Calculations on F_i in BN (F-43m, #216) (charge +1) with PBEsol (remark: from a small supercell, whose images affect the defect strongly) yield a d(F–B) for the 2nd–3rd nearest B atoms of 2.02 Å and a F–B stretching force constant for the 2nd to 3rd nearest B atoms of 7.8 eV/Å².